## amorphous In-Ga-Zn-O (In:Ga:Zn = 10:1:1), In atom (with a share of the trapped electrons; neighbours O at 2.09, 2.12, 2.12 and 2.20 Å; nearest metal Ga at 2.81 Å; 2.05 Å from the defect) at an O vacancy with one H 2.5 Å away (charge -1; as H on metal; the missing O was bonded to 3 In and 1 Ga; the metals nearest to the vacant site are Ga at 1.6 Å, In at 2.1 Å, In at 2.2 Å, In at 2.4 Å and In at 3.6 Å)
LAK ΔSCF on r2SCAN geometries results
remark: not checked against measurements; a learned potential made the glass; the structure isn't a minimum in HSE06; metals trap two of the electrons, and in HSE06 such forms are almost never as stable as charge +1; without the cell's charged background, about 0.2 eV higher per unit of positive charge
core-level In 3d binding-energy shift (relative to its element's mean in the defect-free film): -0.21 eV

## amorphous In-Ga oxide (In:Ga = 1:1), In atom (with a share of the trapped electrons; neighbours O at 2.18, 2.20, 2.27 and 2.33 Å; nearest metal Ga at 2.60 Å; 2.45 Å from the defect) at interstitial H (charge -1; as a hydroxyl; nearest metals In at 2.4 Å, Ga at 2.6 Å, In at 2.8 Å, Ga at 3.1 Å and Ga at 3.3 Å)
r2SCAN ΔSCF results
remark: not checked against measurements; a learned potential made the glass; metals trap two of the electrons, and in HSE06 such forms are almost never as stable as charge +1; without the cell's charged background, about 0.2 eV higher per unit of positive charge
core-level In 3d binding-energy shift (relative to its element's mean in the defect-free film): -0.18 eV

## amorphous In-Ga mixed oxide with a molar In-to-Ga ratio of 2:1, In atom (with a share of the trapped electrons; neighbours O at 2.12, 2.19, 2.26, 2.45 and 2.65 Å; nearest metal Ga at 2.79 Å; 1.64 Å from the defect) at an O vacancy (charge 0; the missing O was bonded to 2 In and 1 Ga; nearest metals In at 1.6 Å, Ga at 1.7 Å, In at 2.6 Å, In at 3.3 Å and In at 3.6 Å)
LAK ΔSCF on r2SCAN geometries results
remark: not checked against measurements; a learned potential made the glass
core-level In 3d binding-energy shift (relative to its element's mean in the defect-free film): -0.02 eV

## monoclinic Ga2O3, In_Ga–F_O center, charge +1, on the Ga site with 6 O at 1.94 to 2.07 Å and the O site with 3 Ga at 1.84 to 1.94 Å, atom: In with 5 O at 2.05 to 2.17 Å and 1 F at 2.23 Å, part of the defect
PBEsol ΔSCF on r2SCAN geometries results
remark: such values missed their lab check, which had only other elements
core-level In 3d binding-energy shift (relative to In on Ga's site at charge 0): 0.75 eV

## amorphous In-Ga-Zn-O (In:Ga:Zn = 2:1:2), In atom (with a share of the trapped electrons; neighbours O at 2.19, 2.20, 2.40 and 2.43 Å; nearest metal Zn at 2.85 Å; 1.94 Å from the defect) at an O vacancy (charge 0; the missing O was bonded to 1 In and 3 Zn; nearest metals Zn at 1.5 Å, In at 1.9 Å, Zn at 2.3 Å, Zn at 2.5 Å and Zn at 3.7 Å)
HSE06 ΔSCF on r2SCAN geometries results
remark: not checked against measurements; a learned potential made the glass
core-level In 3d binding-energy shift (relative to its element's mean in the defect-free film): -0.19 eV

## amorphous In-Ga-Zn-O (In:Ga:Zn = 3:2:1), nearest metal to an H on metal at an O vacancy holding one H (charge -1; with two electrons trapped on metals)
LAK ΔSCF on r2SCAN geometries results
remark: not checked against measurements; a learned potential made the glass; without the cell's charged background, about 0.2 eV higher per unit of positive charge; most sites may ionize in a larger cell; some sites include a lasting rearrangement of the glass; most sites are probably less stable than at charge +1
core-level In 3d binding-energy shift (relative to its element's mean in the defect-free film, lowest of 12 sites where that is In): -0.41 eV
core-level In 3d binding-energy shift (relative to its element's mean in the defect-free film, highest of 12 sites where that is In): 0.55 eV
core-level In 3d binding-energy shift (relative to its element's mean in the defect-free film, mean over the 9 sites where it's bonded to 4 O and 1 H): -0.09 eV
core-level In 3d binding-energy shift (relative to its element's mean in the defect-free film, mean over the 3 sites where it's bonded to 5 O and 1 H): -0.31 eV
core-level Zn 2p binding-energy shift (relative to its element's mean in the defect-free film, mean over 4 sites where that is Zn): -0.04 eV
core-level Zn 2p binding-energy shift (relative to its element's mean in the defect-free film, lowest of 4 sites where that is Zn): -0.43 eV

## amorphous In-Zn mixed oxide with a molar In-to-Zn ratio of 1:5, In atom (with a share of the trapped electrons; neighbours O at 2.11, 2.21, 2.21 and 2.57 Å; nearest metal Zn at 2.55 Å; 3.24 Å from the defect) at interstitial H (charge -1; as a hydroxyl; nearest metals Zn at 2.4 Å, Zn at 2.4 Å, Zn at 2.7 Å, Zn at 2.7 Å and Zn at 3.0 Å)
HSE06 ΔSCF on r2SCAN geometries results
remark: not checked against measurements; a learned potential made the glass; it may ionize in a larger cell; metals trap two of the electrons, and in HSE06 such forms are almost never as stable as charge +1; includes a lasting rearrangement of the glass; without the cell's charged background, about 0.2 eV higher per unit of positive charge
core-level In 3d binding-energy shift (relative to its element's mean in the defect-free film): -0.42 eV

## amorphous In-Ga-Zn-O (In:Ga:Zn = 3:1:2), In atom (neighbours O at 2.14, 2.23, 2.24, 2.24 and 2.42 Å; H at 1.81 Å; nearest metal Zn at 3.01 Å; 1.8 Å from the defect) at an O vacancy with one H 2.1 Å away (charge -1; as H on metal; the missing O was bonded to 3 In; the metals nearest to the vacant site are In at 1.8 Å, In at 2.1 Å, In at 2.5 Å, In at 3.7 Å and In at 3.7 Å)
LAK ΔSCF on r2SCAN geometries results
remark: not checked against measurements; a learned potential made the glass; the structure isn't a minimum in HSE06; it may ionize in a larger cell; metals trap two of the electrons, and in HSE06 such forms are almost never as stable as charge +1; without the cell's charged background, about 0.2 eV higher per unit of positive charge
core-level In 3d binding-energy shift (relative to its element's mean in the defect-free film): -0.11 eV

## amorphous Al2O3 on amorphous In3GaZn2O8, In atom (bonded to 4 O at 1.98 to 2.20 Å; 3.3 Å from the defect's centre; 6.7 Å into the amorphous In3GaZn2O8 from the other interface) at an O vacancy (charge 0; 6.8 Å into the amorphous In3GaZn2O8 from the interface) in a stack
r2SCAN ΔSCF on HSE06 geometries results
remark: atoms' shifts narrowly missed their lab check; one small model of the interface; includes a wider rearrangement of the stack; atoms move off their sites
core-level In 3d binding-energy shift (relative to the mean line inside the amorphous In3GaZn2O8 without the defect): 0.11 eV

## amorphous In-Ga-Zn-O (In:Ga:Zn = 5:1:3), In atom (with a share of the trapped electrons; neighbours O at 2.12, 2.13, 2.15 and 2.36 Å; nearest metal In at 2.90 Å; 1.72 Å from the defect) at an O vacancy holding one H (charge -1; as H on metal; the missing O was bonded to 4 In; nearest metals In at 1.7 Å, In at 1.8 Å, In at 2.2 Å, In at 2.4 Å and Zn at 3.2 Å)
HSE06 ΔSCF on r2SCAN geometries results
remark: not checked against measurements; a learned potential made the glass; it may ionize in a larger cell; metals trap two of the electrons, and in HSE06 such forms are almost never as stable as charge +1; without the cell's charged background, about 0.2 eV higher per unit of positive charge
core-level In 3d binding-energy shift (relative to its element's mean in the defect-free film): -0.42 eV